Calculated properties

Compound, Symmetry, Theory, Mass per unit volume [g cm⁻³], Energy above the convex hull of competing phases [meV per atom], Cohesive energy per atom [eV atom⁻¹]
Sn2MgSb2, P1, r2SCAN+rVV10, 4.86, 45, 2.99